At the LAK on r²SCAN geometries level, an O atom (bonded to 4 In; 3.18 Å from the defect) at interstitial H (charge -1; as H on metal; nearest metals In at 1.8 Å, In at 2.7 Å, Zn at 2.9 Å, In at 2.9 Å and Zn at 3.5 Å) in a-In-Zn-O (cation ratio In:Zn = 1:1) (remark: such values missed their lab check; a learned potential made the glass; the structure isn't a minimum in HSE06; usually not the lowest form at this charge) shows a quadrupole coupling C_Q of ¹⁷O of 1.99 MHz.
According to r²SCAN+rVV10, a single Mo adatom on the Al(111) surface whose outermost layer is one-quarter Ag (remark: functionals disagree on its spin; the added element's arrangement is assumed) has a distance to the nearest Al atom (at the easiest hop's saddle) of 2.57 Å, a height above the clean surface's outermost atom (at the easiest hop's saddle) of 1.96 Å and a magnitude of its Hirshfeld spin moment (at the easiest hop's saddle) of 3.87 μB.
According to r²SCAN+rVV10, vacancy-compensated HfO2:La (space group P42/nmc, 12.5 at.% La on a cation basis, 3.12% of O sites empty, dopants successively filling neighboring cation planes ⊥ b of the polar phase) (fully relaxed Hf28La4O62 supercell) (remark: the tetragonal cell is distorted, and is tetragonal only on average) has a mean Born effective charge of La of 4.22 e, a mean Born effective charge of Hf of 5.21 e and a mean Born effective charge of O of -2.63 e.
According to hybrid DFT (HSE06), Mo(i) in ordered Ga0.5Al0.5Sb (P-4m2) (chemically ordered alloy) (remark: a lower state may be missing; spin-orbit coupling matters here, and is left out; less sure for a partly filled d or f shell; a charge may not be stable; this method missed its lab check) has a transition level above valence band (+2/+1) of 0.05 eV and a transition level below conduction band (+2/+1) of 1.04 eV.
At the DFT (PBEsol) level, In migration by the vacancy mechanism in rock-salt ZrN (Fm-3m) (path: the lowest for long-range travel, on Zr's site, paired with a vacancy of Zr) (remark: a rival form or path lies close; not checked against measurements) shows a migration barrier at a hydrostatic volume change of -1.5% of 4.646 eV, a migration barrier at a hydrostatic volume change of +1.5% of 4.260 eV, a migration barrier at -2% biaxial strain in the (001) plane in the most favourable orientation of 4.674 eV, a migration barrier at +2% biaxial strain in the (001) plane in the most favourable orientation of 3.912 eV, a migration barrier at -1% strain under uniaxial stress along [100] in the most favourable orientation of 4.472 eV and a migration barrier at +1% strain under uniaxial stress along [100] in the most favourable orientation of 4.336 eV.
According to r²SCAN on HSE06 geometries, the W(Hf)-Sn(Hf) complex in monoclinic HfO2 (net charge 0, spin quantum number 1, approx. C1 local symmetry) has a net spin on all the Hf atoms of 0.07 electrons, a net spin on all the O atoms of 0.45 electrons, a net spin on all the Sn atoms of 0.02 electrons and a net spin on all the W atoms of 1.46 electrons.
At the ωB97M-V/SMD//B3LYP-D4 level, the aqueous cleavage of the Si-N bond of SiH(OH)2-NHSiH3 (a cluster model of silicon nitride) by HF with H3PO4 (3 further explicit waters, etchant at 1 mol/L, its parts already together, associative path) (remark: this method missed its lab check; no saddle was found, so a constrained structure stands in for it) shows an electronic energy of the second transition state relative to the separated reactants (Si-N breaks) of -71.7 kJ/mol.
According to rev-vdW-DF2, the band of the symmetric Ru-C stretch of CH2 bonded to C and three Ru (mixed with the skeletal bend at Ru bonded to C and 9 Ru; one mode per cell) at the reacting site after the step ZnEt2 → ZnEt* + Et* on bare (0001)-oriented Ru (1.0 nm² per periodic cell) (remark: the product may have lower forms) has a mean length of the stretching bonds of 2.210 Å.
At the r²SCAN ΔSCF on HSE06 geometries level, a Ga atom (bonded to 4 O at 1.82 to 1.88 Å; 2.7 Å from the defect's centre; 5.8 Å into the amorphous InGaZnO4 from the other interface) at an O vacancy (charge +2; 6.5 Å into the amorphous InGaZnO4 from the interface) in a stack of a-HfO2-coated a-InGaZnO4 (remark: atoms' shifts narrowly missed their lab check; one small model of the interface) shows a core-level Ga 2p binding-energy shift (relative to the same atom without the defect) of 0.46 eV.
At the r²SCAN + harmonic transition-state theory level, Cl(i) diffusion in TiSi2 (Cmcm) (migration through the Si site with Cl kicking out its occupant, in the [001] direction of maximum diffusivity) (remark: not checked against measurements; one hop wasn't confirmed by a DFT saddle, so a barrier may be higher; most of the impurity would be trapped at vacancies, so a measured diffusivity would be lower; reaching this path from the most stable site may cost more) shows a log10 of the diffusivity in m²/s (100 °C) of -18.1, a log10 of the diffusivity in m²/s (400 °C) of -12.6, a log10 of the diffusivity in m²/s (800 °C) of -10.1, an activation energy of diffusion (Arrhenius slope at 400 °C) of 0.91 eV and a log10 of the diffusion prefactor D0 in m²/s (400 °C) of -5.8.
At the ωB97M-V//ωB97X-D3(BJ) level, gaseous CrCp(OH)⁺ (cation of: (cyclopentadienyl)(hydroxo)chromium) shows a ground-state spin multiplicity of 4.
At the ωB97M-V/SMD//B3LYP-D4 level, the second intermediate in the aqueous cleavage of the Y-O bond of YCl2(H2O)-OY(OH)2(H2O) (a cluster model of Y2O3) by H3PO4 (3 further explicit waters, etchant at 1 mol/L, a path on which the metal first binds the new group; at this point: with the bond whole and a new group other than water on the metal) shows a Y-O Wiberg bond order (bond to the leaving group) of 0.46 and an intrinsic atomic orbital charge on the leaving O of -0.81 e.
According to hybrid DFT (HSE06), the H(i)-Ca(Al) complex in α-Al2O3 (R-3c) (charge +2, spin 1, about C1 symmetry, nucleus: Al with 6 O at 1.80 to 2.12 Å, 5.85 Å from the atom with the most spin) (remark: the isotropic part lacks core polarization) has a principal ²⁷Al hyperfine value (smallest in size) of -11.7 MHz, a principal ²⁷Al hyperfine value (middle in size) of -12.3 MHz and a principal ²⁷Al hyperfine value (largest in size) of -12.7 MHz.
At the r²SCAN+rVV10 level, a loss peak (mostly the C-H stretch of CH3 bonded to N; the higher in wavenumber of 2 such) in the infrared difference spectrum (after less before, reacting groups only, field normal to the surface, 20 cm-1 line width) of the step NMe2* → NMe* + CH3* (earlier: NMe2 is adsorbed alone) on bare (110)-oriented Mo (1.1 nm² per periodic cell) (remark: not checked against measurements; the product may have lower forms) shows an infrared intensity lost (per cell, as that of one line of the same height) of 52 km/mol.
At the DFT (r2SCAN) level, silicon-doped c-BN (F-43m) (Si on 1.56% of B sites, 1.3×10²¹ Si atoms per cm³) (periodic neutral impurities, r2SCAN lattice of the undoped host, spin-orbit coupling neglected) (remark: not checked against measurements) shows a shift of the valence band edge on doping (aligned at the host's cores) of -0.048 eV, a spectral weight kept by the valence band edge of 99 %, a share of the valence band edge on Si of 0.2 %, a shift of the conduction band edge on doping (aligned at the host's cores) of -0.171 eV, a spectral weight kept by the conduction band edge of 98 % and a share of the conduction band edge on Si of 6.0 %.
According to RPBE//r²SCAN+rVV10, the reaction N-Ti(C5H5)(NMe2)2* + NH3 → N-Ti(C5H5)(NH2)(NMe2)* + HNMe2 (co-reactant's ligand exchange; following N-H* + TiCp(NMe2)3 → N-Ti(C5H5)(NMe2)2* + HNMe2; the grafted Ti is bonded to one N of the surface) on NH-terminated TiN(111) with NH at every N site of the next layer (in-plane supercell area 0.93 nm²) (remark: not checked against measurements) has an adsorption energy before reaction (negative if bound) of -0.31 eV, a reaction energy (from the separated reactants to the separated products) of -0.74 eV, a reaction energy (from the separated reactants to the separated products, at the best site found) of -0.97 eV, a reaction energy (from the separated reactants to the adsorbed products, before desorption) of -0.37 eV and a desorption energy of the gaseous product of -0.37 eV.